## CoAuS$_2$ (P2/c), lead-for-gold substitution (Pb$_{\mathrm{Au}}$), 1-in-8 replacement
DFT-LDA results
calculated HOMO-LUMO energy gap ΔE$_{HL}$: 0.000 eV

## Pd$_4$TiZrHfAs$_4$ (P1)
HSE06 hybrid DFT results
calculated HOMO-LUMO energy gap ΔE$_{HL}$: 0.000 eV

## TiN$_3$Cl$_3$ (P$\bar{1}$), oxygen-for-chlorine substitution (O$_{\mathrm{Cl}}$) (site 3 of 3), x_O = 16.7%
MN15 results
calculated HOMO-LUMO energy gap ΔE$_{HL}$: 2.932 eV
total magnetic moment per cell: 1 Bohr magnetons
largest atomic spin magnetic moment: 0.410 Bohr magnetons

## InGa3Se4 (Imm2), Cl substituting for Se (site 3 of 4), 1 in 16
rVV10 results
calculated HOMO-LUMO energy gap ΔE$_{HL}$: 0.000 eV

## SnZnBa$_2$ (P2$_1$/m), antimony-for-tin substitution (Sb$_{\mathrm{Sn}}$), 1-in-8 replacement
HSE06 hybrid DFT results
calculated HOMO-LUMO energy gap ΔE$_{HL}$: 0.000 eV

## HgTe (F$\bar{4}$3m)
r²SCAN+rVV10 results
calculated HOMO-LUMO energy gap ΔE$_{HL}$: 0.000 eV

## Sb$_4$Te$_3$ (C2/m), iodine-for-tellurium substitution (I$_{\mathrm{Te}}$) (site 2 of 3), 1-in-18 replacement
HSE06+D3(BJ) results
calculated HOMO-LUMO energy gap ΔE$_{HL}$: 0.000 eV

## ZrSnBr$_6$ (R$\bar{3}$), selenium-for-bromine substitution (Se$_{\mathrm{Br}}$), 1-in-24 replacement
DD-PBE0 results
calculated HOMO-LUMO energy gap ΔE$_{HL}$: 1.412 eV
total magnetic moment per cell: 1 Bohr magnetons
largest atomic spin magnetic moment: 0.344 Bohr magnetons

## Sn5Ge3Si4 (P1), neutral Si vacancy (next to 1 Si and 3 Sn), 24-atom cell
HSE06 hybrid DFT results
calculated HOMO-LUMO energy gap ΔE$_{HL}$: 0.000 eV

## LiH$_3$NI (P2$_1$), neutral hydrogen vacancy defect (Vac$_{\mathrm{H}}$) (site 3 of 3), 24 atoms/cell
HSE06+D3(BJ) results
calculated HOMO-LUMO energy gap ΔE$_{HL}$: 2.547 eV
total magnetic moment per cell: 1 Bohr magnetons

## TiSnTe4 (I-4)
rev-vdW-DF2 results
calculated HOMO-LUMO energy gap ΔE$_{HL}$: 0.000 eV

## B-V$_2$O$_5$ (C2/c), platinum-for-vanadium substitution (Pt$_{\mathrm{V}}$), 1-in-8 replacement
r2SCAN meta-GGA results
calculated HOMO-LUMO energy gap ΔE$_{HL}$: 0.266 eV

## ZrAg$_2$RbCsTe$_4$ (P2), phosphorus-for-tellurium substitution (P$_{\mathrm{Te}}$) (site 1 of 2), 1-in-16 replacement
SCAN0 results
calculated HOMO-LUMO energy gap ΔE$_{HL}$: 1.646 eV
total magnetic moment per cell: 1 Bohr magnetons
largest atomic spin magnetic moment: 0.278 Bohr magnetons

## BaS (R$\bar{3}$m), neutral barium vacancy defect (Vac$_{\mathrm{Ba}}$), (111)-oriented, in-plane biaxial strain of +0.8%, supercell size 32 atoms
DFT (PBEsol) results
calculated HOMO-LUMO energy gap ΔE$_{HL}$: 0.000 eV

## SnAl2O4 (Ama2), neutral Sn-on-Al antisite, 42-atom cell
DFT (PBEsol) results
calculated HOMO-LUMO energy gap ΔE$_{HL}$: 0.483 eV

## Sn$_3$Nb$_2$S$_6$Se$_4$ (P1), tantalum-for-tin substitution (Ta$_{\mathrm{Sn}}$) (next to 4 S and 2 Se), 1-in-6 replacement
rVV10 results
remark: doubtful: it relaxed to a cell whose proportions differ from the given one's by over 8%
calculated HOMO-LUMO energy gap ΔE$_{HL}$: 0.000 eV

## Al$_2$Ca$_2$Se$_5$ (P$\bar{3}$m1), phosphorus-for-selenium substitution (P$_{\mathrm{Se}}$) (6-fold site), 1-in-20 replacement
DD-r²SCANH results
calculated HOMO-LUMO energy gap ΔE$_{HL}$: 0.000 eV

## BiNiLaBaO$_6$ (Cm), neutral oxygen vacancy defect (Vac$_{\mathrm{O}}$) (site 3 of 4), 30 atoms/cell
r2SCAN meta-GGA results
calculated HOMO-LUMO energy gap ΔE$_{HL}$: 0.177 eV

## chalcopyrite GaCuS$_2$, bismuth-for-sulfur substitution (Bi$_{\mathrm{S}}$), 1-in-16 replacement
HSE06 hybrid DFT results
calculated HOMO-LUMO energy gap ΔE$_{HL}$: 0.702 eV
total magnetic moment per cell: 1 Bohr magnetons
largest atomic spin magnetic moment: 0.242 Bohr magnetons

## ScYO$_2$ (R$\bar{3}$m), neutral oxygen self-interstitial (O$_{\mathrm{i}}$), 28 atoms/cell
HSE06 hybrid DFT results
calculated HOMO-LUMO energy gap ΔE$_{HL}$: 0.000 eV

## LiInI4O12, Ti substituting for I (site 2 of 2) in a sheet, 1 in 8
HISS results
calculated HOMO-LUMO energy gap ΔE$_{HL}$: 4.052 eV
total magnetic moment per cell: 1 Bohr magnetons
largest atomic spin magnetic moment: 0.832 Bohr magnetons

## Ruddlesden–Popper Ti$_2$Sr$_3$O$_7$ (I4/mmm), cadmium-for-titanium substitution (Cd$_{\mathrm{Ti}}$), 1-in-8 replacement
DD-r²SCANH results
calculated HOMO-LUMO energy gap ΔE$_{HL}$: 0.000 eV

## Mg$_{15}$PTe$_{16}$ (R3m)
DFT-LDA results
calculated HOMO-LUMO energy gap ΔE$_{HL}$: 0.234 eV

## In2Al3P2Sb3 (Cm), neutral O interstitial, 30-atom cell
AM05 results
calculated HOMO-LUMO energy gap ΔE$_{HL}$: 0.000 eV

## PbMgCs$_2$ (Cmcm), neutral antisite lead on the magnesium sublattice (Pb$_{\mathrm{Mg}}$), 32 atoms/cell
r2SCAN meta-GGA results
calculated HOMO-LUMO energy gap ΔE$_{HL}$: 0.198 eV

## SnMgYb (P31m), neutral ytterbium vacancy defect (Vac$_{\mathrm{Yb}}$), 27 atoms/cell
HSE06 hybrid DFT results
calculated HOMO-LUMO energy gap ΔE$_{HL}$: 0.000 eV

## SnGeSi$_{12}$ (R3m), neutral silicon vacancy defect (Vac$_{\mathrm{Si}}$) (site 8 of 12), 56 atoms/cell
MS-PBEl results
calculated HOMO-LUMO energy gap ΔE$_{HL}$: 0.000 eV

## ordered Sn$_{0.125}$Ge$_{0.875}$Se$_{0.125}$Te$_{0.875}$ (P1), neutral antisite selenium on the germanium sublattice (Se$_{\mathrm{Ge}}$) (site 7 of 7), 32 atoms/cell
HSE06 hybrid DFT results
calculated HOMO-LUMO energy gap ΔE$_{HL}$: 0.000 eV

## Zn$_2$HgCd$_3$Te$_6$ (P3m1), arsenic-for-tellurium substitution (As$_{\mathrm{Te}}$) (site 6 of 6), x_As = 4.17%
HSE06 hybrid DFT results
calculated HOMO-LUMO energy gap ΔE$_{HL}$: 0.000 eV

## Al$_6$C$_3$N$_2$ (R$\bar{3}$m), phosphorus-for-carbon substitution (P$_{\mathrm{C}}$) (4-fold site), 1-in-12 replacement
PBE0 results
calculated HOMO-LUMO energy gap ΔE$_{HL}$: 0.000 eV

## Pb4SnSe5 (C2/m), neutral Se vacancy (site 2 of 3), 30-atom cell
TM results
calculated HOMO-LUMO energy gap ΔE$_{HL}$: 0.195 eV

## In$_3$PAsSb (P$\bar{4}$m2), neutral antisite indium on the arsenic sublattice (In$_{\mathrm{As}}$), 24 atoms/cell
DFT-LDA results
calculated HOMO-LUMO energy gap ΔE$_{HL}$: 0.000 eV